Computed values

V5Te4 (space group C2/m, monoclinic)
functional: r²SCAN+rVV10
largest local moment: 2.24 μB
saturation magnetisation μ_0M_s: 0.17 T
magnitude of the spin polarisation P at the Fermi energy: 41 %